Computed values

The complex formed by C at the Al position and La at the Al position in alpha-Al₂O₃ (charge +1, atom: C with 3 O at 1.29 to 1.30 Å and 1 La at 3.26 Å, part of the defect) was studied in r2SCAN ΔSCF (remark: such values missed their lab check), where its initial-state part of the C 1s shift (relative to C on Al's site at charge +1) equals -0.02 eV.